## CuCoO2 in C2/m
r2SCAN+U results
energy gain of the FM state over the most stable alternative spin configuration: -87 meV per magnetic atom

## cobalt rhodium antimonide (Co₂RhSb₃) in P6₃/mmc, no. 194
r2SCAN+rVV10 results
formation energy per atom: -0.20 eV per atom

## potassium thallium bismuth fluoride (KTlBiF₆) in P2₁/c, no. 14, start: HSE06
G0W0 from HSE06 results
lowest direct HSE06+G0W0 bandgap: 5.06 eV
Eg^dir − Eg (HSE06+G0W0): 0.04 eV

## Sr₃PtN₂S₂ in P1̄, no. 2
DFT-r2SCAN results
atomic volume: 23.4 Å3/atom